DFT (r2SCAN) gives Zn3PtRh2Mg3 (P-62m) an abs. cross section per particle volume (small sphere in water, 400–700 nm) of 19 μm²/μm³ and an abs. cross section per particle volume (small sphere in water, 700–1350 nm) of 5.6 μm²/μm³.